Calculations on an O atom (bonded to 1 In, 1 Ga and 1 Zn; 2.72 Å from the defect) at an O vacancy (charge +2; the missing O was bonded to 1 In and 2 Ga; nearest metals In at 2.5 Å, Ga at 2.6 Å, Ga at 2.8 Å, Zn at 3.3 Å and Zn at 3.3 Å) in reduced-density amorphous InGaZnO$_4$ (ρ = 4.75 g cm⁻³) with r2SCAN (remark: such values missed their lab check; a learned potential made the glass) yield a quadrupole coupling C_Q of ¹⁷O of 5.41 MHz and a field-gradient asymmetry η of 0.19.
Calculations on the nitrogen–fluorine complex ($\mathrm{N_{O}}$–$\mathrm{F_{i}}$) in quartz (O$_2$Si) [P3$_2$21, no. 154] (most stable geometry for each charge state) with HSE06 (remark: the supercell may bias an open shell's anisotropy; not checked against measurements) yield a slope of the formation energy with tensile biaxial strain in the (001) plane (charge -1, Fermi level at the valence band top) of -125 meV/%, a slope of the formation energy with tensile strain under uniaxial stress along [100] (charge -1, Fermi level at the valence band top, minimum over orientations) of -84 meV/% and a slope of the formation energy with tensile strain under uniaxial stress along [100] (charge -1, Fermi level at the valence band top, maximum over orientations) of -48 meV/%.
With HSE06 ΔSCF on r2SCAN+rVV10 geometries, we obtain for an N atom (in C2H6N; bonded to 2 C, and to Si of the surface) of reacted Ta(NMe2)5 (split into C6H18N3Ta (on Si) and 2 × C2H6N (on Si)) on bare Si(100), with buckled dimers (p(2×2)) (coverage 0.85 per nm²) (remark: its lab check passed, but had no case like this; other products may be lower) a core-level N 1s binding energy (from the vacuum level of the adsorbate-free surface, calibrated to one measured line) of 403.40 eV.
Calculations on a surface F atom (bonded to 2 Hf, and to Hf of the adsorbate; 0.7 Å below the adsorbate-free surface's top heavy atom) beside intact adsorbed HfCl4 on HfO$_2$($\bar{1}$11) (monoclinic, fluorinated, F coverage 18.3 nm⁻²) (surface coverage 0.76 nm⁻²) with r2SCAN ΔSCF on r2SCAN+rVV10 geometries (remark: its lab check passed, but had no case like this; the surface is metastable, as it has a lower form; partly dissociated, with a bond stretched by over 18%; a bond of the surface opens) yield a core-level F 1s binding energy (from the vacuum level of the adsorbate-free surface, calibrated to one measured line) of 692.67 eV.
With RPBE, we obtain for a lattice vacancy ($\mathrm{V_{Ru}}$) in Ru (remark: the same calculation in PBEsol missed its lab check) a relaxation volume of -4.2 Å³, a slope of the formation energy with tensile biaxial strain in the (001) plane of 109 meV/% and a slope of the formation energy with tensile strain under uniaxial stress along [100] of 41 meV/%.